- D022-Mn3Ga [I4/mmm]: PBEsol+DMFT (remark: not the ground state) long-time d-shell moment in the paramagnet (maximum over sites) 2.734 Bohr magnetons, maximum instantaneous local moment of a d shell 3.137 Bohr magnetons
- La2Pd2O7 [Fd-3m]: r²SCAN+rVV10 volume per atom 13.1 Å³/atom
- HgZnSSe [R3m, rhombohedral]: r2SCAN (remark: without LO-TO splitting) highest Γ-point phonon frequency 271 cm⁻¹
- Sc$_3$Ir$_2$Mg$_3$ [P$\bar{6}$2m, hexagonal]: PBEsol volume per atom 19.3 Å³/atom
- HgBrI [Cmc2$_1$, orthorhombic], P = 4 GPa: r²SCAN+D3(BJ) energy at which optical absorption first reaches 10 per micrometre 2.352 eV, R at 589 nm 27.26 %, refractive index at 589 nm 3.178, k at 589 nm 0.148, refractive index at 193 nm 2.333, k at 193 nm 1.572
- TiAlO3 [Pnma]: PBEsol mean density of states in a window of roughly ±0.4 eV centred on E$_F$ 0.431 states/eV per atom, spin polarisation in the vicinity of the Fermi level 97.03 %, maximum site-projected spin moment 0.906 Bohr magnetons
- VMo3S7Se [Cm]: r²SCAN+D3(BJ) volume per atom 17.9 Å³/atom
- La$_2$AlGaO$_6$ [R$\bar{3}$, rhombohedral]: PBEsol wavenumber of the lowest-lying optical phonon at the Brillouin zone centre (negative if imaginary) 26.57 cm⁻¹, energy at which optical absorption first reaches 10 per micrometre 4.886 eV, R at 589 nm 15.27 %, refractive index at 589 nm 2.283, k at 589 nm 0.000, refractive index at 193 nm 2.507
- Pb$_3$SSe$_2$ [C2/m, monoclinic], Immm-ordered: PBEsol volume per atom 27.5 Å³/atom
- VNbWRu$_3$ [P4mm, tetragonal], biaxial ε$_∥$ = -1.6%, (001) plane: PBEsol mean density of states in a window of roughly ±0.2 eV centred on E$_F$ 0.990 states/eV per atom, energy difference ΔE with respect to the unstrained lattice 6.360 meV/atom, mean in-plane stress (negative in compression) -3.674 GPa
- Rb2NbBr2I4 [C2/m]: PBEsol volume per atom 36.8 Å³/atom
- CaHgAs [P6$_3$/mmc, hexagonal]: r2SCAN (remark: doubtful: it includes the strain energy of another functional's geometry) ΔE$_f$ -0.60 eV/atom
- W2IrCo2Si4 [P3m1]: r2SCAN volume per atom 14.6 Å³/atom
- MnPt$_3$Ni$_4$ [P4/mmm, tetragonal]: PBEsol (remark: not the ground state) stiffness matrix element C44 125.8 GPa, Poisson's ratio (Voigt–Reuss–Hill average) 0.323, longitudinal acoustic velocity (polycrystalline average) 4.764 km s⁻¹, speed of sound (shear waves, polycrystal) 2.435 km s⁻¹, θ$_D$ from elastic constants 349.6 K
- CrTa$_4$VB$_6$ [P2/m, monoclinic]: HSE06 mean density of states in a window of roughly ±0.4 eV centred on E$_F$ 0.210 states/eV per atom
- KBaBi [P$\bar{6}$2m, hexagonal]: PET-OMat-S (machine-learned potential) ΔE$_f$ -0.66 eV/atom
- Cr$_3$Al$_2$B$_2$ [Cmmm, orthorhombic]: MVS (remark: not the ground state) mean density of states in a window of roughly ±0.2 eV centred on E$_F$ 0.427 states/eV per atom, spin polarisation in the vicinity of the Fermi level -39.08 %, maximum site-projected spin moment 2.765 Bohr magnetons
- GaAlPBi [Pmn21]: rev-vdW-DF2 mean density of states in a window of roughly ±0.2 eV centred on E$_F$ 0.071 states/eV per atom
- TiMnIrRu [P4$_2$/mmc, tetragonal]: r2SCAN mean density of states in a window of roughly ±0.2 eV centred on E$_F$ 0.473 states/eV per atom, spin polarisation in the vicinity of the Fermi level 74.91 %, Hill-averaged shear modulus G$_H$ 114.0 GPa, E$_{Hill}$ 292.9 GPa, stiffness matrix element C11 377.5 GPa, stiffness matrix element C12 122.1 GPa
- GeSi$_7$ [P$\bar{4}$m2, tetragonal]: PBEsol calculated minimum direct band gap 0.551 eV
- tetragonal CHN [I4mm, tetragonal], P = 1 GPa: r²SCAN+D3(BJ) wavenumber of the lowest-lying optical phonon at the Brillouin zone centre (negative if imaginary) 245.0 cm⁻¹
- CaPt$_3$Si$_2$ [P6/mmm, hexagonal]: rMS-RPBEl ΔE$_f$ -0.88 eV/atom
- Ti5WCo4 [P4/mmm]: HISS mean density of states in a window of roughly ±0.2 eV centred on E$_F$ 0.591 states/eV per atom
- BaLaFeNbO6 [Cm]: PBEsol net magnetization 0.40 Bohr magnetons per atom